DFT results

Compound & Symmetry & System & Method & Remark & Result \\
\hline
Sc5Sb4Se & I4/m & uniaxial strain ∥ [100]: +1.5% & LAK & - & DOS near EF (about ±0.2 eV) 0.256 states/eV per atom \\
1T-TiS2 & - & - & rev-vdW-DF2 & - & elastic constant C13 11.95 GPa; elastic constant C33 44.91 GPa; elastic constant C44 17.12 GPa; Hill-averaged Poisson ratio 0.199 \\
UMn2Ge2 & I4/mmm & +1.2% biaxial strain in the (001) plane & HLE17 & doubtful & DOS near EF (about ±0.2 eV) 0.895 states/eV per atom; spin polarisation near the Fermi level -43.22 %; maximum local spin moment 3.609 μB \\
PSeO & I4/mmm & - & DFT-r2SCAN & - & ρ_calc 4.626 g/cm3; mean NN distance 2.149 angstrom; lattice parameter a 3.527 angstrom; lattice parameter c 14.54 angstrom; average distance from the P site to its 4 nearest neighbors 2.060 angstrom \\
BiBa2O3F & P4/nmm & - & DFT-HSE06 & - & calculated Eg 1.89 eV \\
YBrClI & P-1 & -0.5% uniaxial strain along [010] & r²SCAN+D3(BJ) & - & first-shell Cl bond distance (max.) 3.461 angstrom; average transverse strain 0.265 % \\
Sc2PAlO6 & R3 & - & SevenNet-l3i5 (machine-learned potential) & - & B0 113 GPa \\
AlIn2N3 & P3m1 & uniaxial strain ∥ [0001]: +1% & HSE06@PBE & - & calculated minimum direct band gap 1.238 eV \\
NiN4H6O4 & C2/m & at 2 GPa & r²SCAN+rVV10 & - & median optical excitation energy 6.048 eV \\
Co9Zr2Hf & R-3m & biaxially strained by +1% in the (0001) plane & DFT-r2SCAN & - & lattice parameter a 4.772 angstrom; lattice parameter c 23.33 angstrom; ρ_calc 9.649 g/cm3; mean NN distance 2.449 angstrom; minimum distance from Hf to its nearest neighbors 2.755 angstrom; first-shell Hf bond distance (max.) 3.222 angstrom \\
Ta2Li2SeS3 & P3m1 & - & DFT-r2SCAN & - & B0 87 GPa \\
Sc4SbS3 & I4/mmm & - & DFT-r2SCAN & - & E_form -1.77 eV/atom \\